We ran B3LYP on an As atom occupying a S lattice site (As(S)) (next to 3 Zr) in ordered Hf0.5Zr0.5S2 in P-3m1 (1 in 16) (remark: doubtful: a missing or small moment may come from starting with too little spin, or none) and found that its calculated largest Eg near the Fermi energy is 0.804 eV, its calculated energy of the lowest unoccupied state relative to the highest occupied state is 0.000 eV, its total spin moment ms of the cell is 0.000 μB and its largest atomic spin magnetic moment is 0.000 μB. When a neutral Al vacancy (site 2 of 3) in D023 ZrAl3 in I4/mmm (40-atom cell, Al-rich) is calculated with r²SCAN, the formation energy is 2.5 eV.